DFT results

Task: estimate the DFT-r2SCAN result for Sc2CN (space group R-3m) (remark: the magnetic order is undecided).
Answer: total magnetic moment per atom 0.11 Bohr magnetons per atom

Q: What does r2SCAN+rVV10 give for SnAsBr (space group P21/m)?
A: The theoretical VBM–CBM gap is 0.00 eV.